[HSE06 hybrid DFT] beta-Si₃N₄ [P6₃/m], Mg-for-Si substitution (Mg_Si), charge 0, spin 1, about Cs symmetry, nucleus: N with 3 Si at 1.72 to 1.74 Å, 5.58 Å from the atom with the most spin, mean of 2 alike: smallest-magnitude principal value of the ¹⁴N hyperfine tensor = 0.43 MHz, principal component of A(¹⁴N) with the second-largest magnitude = 0.49 MHz, largest-magnitude principal component of the nitrogen-14 hyperfine interaction = 3.21 MHz, core polarisation term of the ¹⁴N isotropic HFCC = -0.84 MHz